DFT results

| compound | symmetry | case | functional | remark | A_iso(²⁹Si) [MHz] | anisotropic part b of the silicon-29 hyperfine interaction (where A∥ = a + 2b) [MHz] |
|---|---|---|---|---|---|---|
| 4H-SiC | P63mc | As on Si's site next to F on C's site, 4H polytype, charge +1, spin 1/2, on the hexagonal site of Si and the quasi-cubic site of C, about C1 symmetry, nucleus: Si with 4 C at 1.88 to 1.89 Å, 2.94 Å from the atom with the most spin | DD-PBE0 on HSE06 geometries | the isotropic part lacks core polarization | -38.4 | -2.03 |